| crystal | case | functional | remark | activation energy in the easiest direction minus the bulk value [eV] | lowest grain-boundary diffusion activation energy relative to bulk, including the segregation energy [eV] |
|---|---|---|---|---|---|
| Zr diffusion along the Σ7 (21-30)[0001] symmetric tilt grain boundary in hcp Ru | - | RPBE | the same calculation in r2SCAN missed its lab check; may depend on the cell's width | -0.76 | -2.78 |
| Ta diffusion along the Σ5 (001) twist grain boundary in fcc Rh | - | DFT (PBEsol) | the same calculation in r2SCAN missed its lab check; may depend on the cell's width | -1.99 | -2.19 |
| migration of Ru atoms along the symmetric Σ7 [-111] tilt grain boundary on the (321) plane in fcc Ir | - | DFT (r2SCAN) | this method missed its lab check; not relaxed in its magnetic state | -1.49 | -1.51 |
| Nb diffusion along the coincidence interface of Cu(111) with β-Si3N4(0001) | matched at 9:1 surface cells, rotated by 0°, Si3N4 strained by -0.3% and -0.3% | DFT (r2SCAN) | this method missed its lab check; an idealized interface; may depend on the cell's width | -0.21 | -0.95 |